formula, case, theory, remark, result
Ga2O3 in the amorphous phase, "Ga atom (bonded to 4 O; 3.76 Å from the defect) at an O vacancy holding one H (charge +1; as H on metal; the missing O was bonded to 4 Ga; nearest metals Ga at 1.8 Å, Ga at 2.1 Å, Ga at 2.2 Å, Ga at 2.3 Å and Ga at 3.4 Å)", LAK on r2SCAN geometries, such values missed their lab check; a learned potential made the glass, quadrupole coupling C_Q of ⁷¹Ga 23.5 MHz
neutral Ge–Si bond hydrolysis in GeH2(SiH3)–SiH3 (SiGe cluster model) in water, "direct pathway with no adduct intermediate, in pure water, 3 extra water molecules treated explicitly", LC-ωPBE-D3(BJ)/SMD//B3LYP-D4, this method missed its lab check; the change with temperature is unreliable; ωB97M-V's barriers for Ge and SiGe are far above those from measured etch rates, "log10 of the Eyring rate per bond in s⁻¹ (80 °C, in pure water) -18.8; log10 of the Eyring rate per bond in s⁻¹ (160 °C, in pure water) -14.2"